Calculated properties

crystal  space group  system  theory  valence band maximum below the vacuum level [eV]
(010)-oriented TiVO4 surface  P21/m  7.3 Å film  HISS  7.58